Crystal, Symmetry, System, Functional, Remark, Result
strontium calcium hafnium oxide (SrCaHf2O6), Imm2, -, r2SCAN meta-GGA, -, shear modulus 92 GPa; Young's modulus 234 GPa
CaHo8Cu8Pb7 intermetallic, Fmm2, -, r2SCAN meta-GGA, -, density 10.15 g/cm³; energy above competing phases 197 meV/atom; states at Fermi level 0.40 per eV per atom
Ta2TcOs, Fm-3m, (211) surface, r2SCAN meta-GGA, -, work function 4.12 eV
Ba3SiO5(112) surface, I4/mcm, -, r2SCAN meta-GGA, may be polar, surface energy 1.47 J/m²
Ho2TeS2, P-3m1, -, r2SCAN meta-GGA, -, volume 26.1 Å³ per atom
strontium niobium oxide (SrNb8O14), Pbam, neutral O vacancy defect (Vac_O), r2SCAN meta-GGA, -, change of the net moment by a vacancy 0.00 μB
Sc4As3S, R-3m, -, r²SCAN+rVV10, -, volume 19.6 Å³ per atom
calcium palladium germanide (Ca2Pd12Ge7), P-6, (0001) surface, r2SCAN meta-GGA, -, surface energy 1.26 J/m²
silver magnesium gallium selenide (AgMgGaSe3), C2221, -, HSE06 hybrid DFT, -, net moment 0.00 μB per atom
yttrium aluminum carbide (YAlC), Cmcm, -, vdW-DF3-opt2, -, density 4.01 g/cm³; energy above competing phases 191 meV/atom; states at Fermi level 0.23 per eV per atom
platinum aluminum tungsten oxide (PtAl15W8O48), C2, -, HSE06 hybrid DFT, the magnetic order is undecided, net moment 0.01 μB per atom
Ti2MoIn intermetallic, Fm-3m, -, r2SCAN meta-GGA, -, shear modulus 42 GPa; Young's modulus 115 GPa
zinc indium gallium oxide (Zn2InGaO5), P63/mmc, (10-10) surface, r2SCAN meta-GGA, -, surface energy 1.08 J/m²
titanium nitride (Ti5N2), C2/c, (11-1) surface, r²SCAN+rVV10, -, work function 3.47 eV
Mg2Hg7 intermetallic, P-3m1, (0001) surface, r2SCAN meta-GGA, "on (0001), next to Hg", energy of H2O's fragments side by side in r2SCAN 1.18 eV
CuAl3As2Se2(001) surface, P-4m2, -, r²SCAN+rVV10, -, ionization potential 6.01 eV